Calculated properties

Crystal; Space group; System; Method; Remark; Formation energy with the Fermi level at midgap [eV]; Ground-state defect charge for EF − EV = Eg/2 [e]; Charge-state +1 formation energy (EF at the VB maximum) [eV]; Charge-state 0 formation energy (EF at the VB maximum) [eV]; Charge-state -1 formation energy (EF at the VB maximum) [eV]; Charge-state -2 formation energy (EF at the VB maximum) [eV]
InAl₃As₄; P4̄3m; Rh incorporated on the Al sublattice, an ordered alloy, with the pure elements as reservoirs; HSE06; "a hybrid suits this metal reservoir poorly; not checked against measurements"; 2.09; 0.00; 1.60; 2.09; 3.19; 4.97